First-principles data

DD-PBE0 on HSE06 geometries gives the (O(N)–F(i)) defect complex in GaN (charge +1, spin 1/2, about C1 symmetry, nucleus: Ga with 4 N at 1.89 to 1.95 Å, 1.89 Å from the atom with the most spin) (remark: this charge is never the stable one) a ⁶⁹Ga quadrupole coupling constant of 16.9 MHz and a net spin within the atom's Voronoi cell of -0.003 electrons.